First-principles data

crystal & space group & system & method & result \\
\hline
tetragonal LaCoIn5 & P4/mmm & substitutional Y on the La site, 1 in 4 & r²SCAN & lattice constant a 4.611 Å; lattice constant c 7.596 Å; mean distance from the doped site to its 12 nearest neighbours 3.256 Å; change in volume per atom -1.519 % \\
L21 Co2FeAl & - & substitutional vanadium on the Al site, 25% V & PBEsol & lattice constant a 5.633 Å; mean distance from the doped site to its 8 nearest neighbours 2.426 Å; change in volume per atom 0.326 % \\
cubic V & Im-3m & substitutional Co atom, 1 in 32 & r²SCAN & lattice constant a 2.972 Å; mean distance from the doped site to its 8 nearest neighbours 2.550 Å; change in volume per atom -1.105 % \\
orthorhombic ordered Cd0.25Zn0.75S0.75Se0.25 & Pma2 & substitutional Al on the Cd site, 1 in 4 & r²SCAN & lattice constant a 7.894 Å; lattice constant b 7.884 Å; lattice constant c 5.575 Å; mean distance from the doped site to its 4 nearest neighbours 2.324 Å; change in volume per atom -0.030 % \\
trigonal CoIn8 & P31m & - & r²SCAN & lattice constant a 7.760 Å; lattice constant c 4.035 Å \\
orthorhombic Ba3Ge2Si2 & Immm & substitutional As on the Si site, 1 in 10 & r²SCAN & lattice constant a 4.241 Å; lattice constant b 5.090 Å; lattice constant c 19.27 Å; mean distance from the doped site to its 3 nearest neighbours 2.676 Å; change in volume per atom 1.072 % \\
TiCu2Al & Fm-3m & Co substituting for Al, 1 in 8 & r²SCAN & lattice constant a 5.965 Å; mean distance from the doped site to its 8 nearest neighbours 2.620 Å; change in volume per atom -0.788 % \\
trigonal TiTaGe & P31m & - & r²SCAN & lattice constant a 6.865 Å; lattice constant c 3.586 Å \\